Simulation summary

* wurtzite carborundum, started as wurtzite: r2SCAN meta-GGA total energy with respect to the P63mc structure 4.19 meV/atom